compound; symmetry; method; dimensionless screened Coulomb repulsion μ
Th₂ReTc₂Al; Cmcm; a calculation of the electrons' pair interaction (RPA screening on LDA's bands); 0.35
ScCo; Pm-3m; a calculation of the electrons' pair interaction (RPA screening on LDA's bands); 0.22
La2Th; P-3m1; a calculation of the electrons' pair interaction (RPA screening on LDA's bands); 0.41
LiPdTl₂; Fm3̄m; a calculation of the electrons' pair interaction (RPA screening on LDA's bands); 0.18